Sb3TeS in P2/m, monoclinic, m/n superlattice, m = 1, n = 1 by SCAN => average DOS within approximately ±0.4 eV of the Fermi level 0.414 states/eV per atom
Na2Sr2ZnHgBi2 in P-4m2, tetragonal, m/n superlattice, m = 1, n = 1 by r2SCAN => electron band mass 0.21 m_e
Mn3Fe3Ge2 in Pmmm, orthorhombic, m/n superlattice, m = 1, n = 1 by PBEsol (remark: doubtful) => formation energy from the elements -0.13 eV/atom
NaLiLaBiSe4 in Pm, monoclinic, m/n superlattice, m = 2, n = 2 by PBEsol => V/N 25.6 Å³/atom
CoNiGa2 in P4/mmm, tetragonal, m/n superlattice, m = 1, n = 1 by PBEsol+DMFT => largest paramagnetic-state d-shell local moment at long times 0.186 Bohr magnetons, maximum short-time (τ = 0) d-shell moment 1.376 Bohr magnetons, quasiparticle mass enhancement 1.350
Zr3Sn in P63/mmc, hexagonal by PBEsol => average DOS within approximately ±0.4 eV of the Fermi level 0.950 states/eV per atom
In2SeS in P4/mmm, 3 + 3 superlattice by HSE06 => theoretical band-gap energy 0.00 eV
Ag4Au2InSn in P3m1, 1 + 1 superlattice by TPSS => formation energy from the elements 0.02 eV/atom
CaLaCuSe3 in P21/m by r2SCAN => formation energy from the elements -1.75 eV/atom
Fe6Sc2N in P4/mmm, tetragonal by r2SCAN => net magnetization 1.29 μB per atom
ScNbN2 in P63/mmc, hexagonal by RPA@r²SCAN => formation energy from the elements -1.77 eV/atom
Mg4RhAu2Ag in R-3m, rhombohedral by v2-sregTM => average DOS within approximately ±0.4 eV of the Fermi level 0.341 states/eV per atom
AlB2-type lutetium diboride by HSE06 => average DOS within approximately ±0.4 eV of the Fermi level 0.218 states/eV per atom, arithmetic mean of the Voigt and Reuss shear moduli 186.7 GPa, polycrystalline Young's modulus (Hill) 417.8 GPa, elastic stiffness constant C11 451.7 GPa, elastic stiffness constant C12 51.36 GPa, elastic stiffness constant C13 66.46 GPa
delafossite CuScO2 in R-3m by LDA => formation energy from the elements -2.66 eV/atom
IrSi2 in C2/m by PBEsol => average DOS within approximately ±0.4 eV of the Fermi level 0.279 states/eV per atom
SnMgSeTe in P63mc, hexagonal by HSE06 => theoretical band-gap energy 1.26 eV
CrMoB in P4/mbm, tetragonal, m/n superlattice, m = 1, n = 1 by MACE-MPA-0 (machine-learned potential) => arithmetic mean of the Voigt and Reuss shear moduli 150.6 GPa, polycrystalline Young's modulus (Hill) 377.8 GPa, ν_VRH 0.254, polycrystalline longitudinal sound velocity 7.479 km/s, polycrystalline transverse sound velocity 4.293 km/s, Θ_D (elastic) 643.2 K
InGaBiAs in Pmm2, orthorhombic, m/n superlattice, m = 3, n = 3 by r2SCAN => theoretical density 6.452 g/cm3, nearest-neighbor distance averaged over all atoms 2.645 Å, unit cell dimension a 4.373 Å, length of lattice vector b 4.395 Å, unit-cell edge length c 18.82 Å, In–neighbour distance averaged over the 4 closest atoms 2.762 Å
W2IrPt in Pmm2, orthorhombic, m/n superlattice, m = 1, n = 1 by SevenNet-0 (machine-learned potential) => compression modulus 342 GPa
Li2RuIrNi2Ga2 in P-4m2, 1 + 1 superlattice by HSE06 => theoretical band-gap energy 0.00 eV
TiGeO4 in P-421m, tetragonal, m/n superlattice, m = 2, n = 2 by HSE06 => photon energy at which the absorption coefficient reaches 10 μm⁻¹ 4.673 eV, spectral reflectance at 589 nm 13.81 %, imaginary refractive index (589 nm) 0.000, refractive index n (λ = 193 nm) 1.853
LiIr2Si in Fm-3m by r2SCAN => ν_VRH 0.265, polycrystalline longitudinal sound velocity 5.517 km/s, polycrystalline transverse sound velocity 3.118 km/s, Θ_D (elastic) 450.9 K
WV2Re2Al in Imm2, orthorhombic, m/n superlattice, m = 1, n = 1 by r²SCAN+SOC => formation energy from the elements -0.09 eV/atom
NiAs-type IrSn by WC => average DOS within approximately ±0.4 eV of the Fermi level 0.456 states/eV per atom